{"formula": "3C-silicon carbide(110) slab", "sg": "F-43m", "case": "6.2 Å film, hydrogen-capped", "xc": "PBE", "remark": "doubtful: it includes the strain energy of another functional's geometry", "surface energy γ relative to the bulk crystal and gas-phase H2 [J/m²]": -0.073}
{"formula": "trigonal TaNbN", "sg": "P31m", "case": "point defect C_N (site 1 of 2), 1 in 9", "xc": "PBEsol", "energy of substitution [eV]": 1.2}
{"formula": "monoclinic ordered GaTe0.25Se0.75", "sg": "Cm", "case": "freestanding sheet, 2 layers", "xc": "LDA", "VBM depth below vacuum [eV]": 5.4}
{"formula": "pyrite-type zinc disulfide(001) slab", "case": "9.0 Å film", "xc": "HSE06@PBE", "electron affinity (EA) [eV]": 3.4}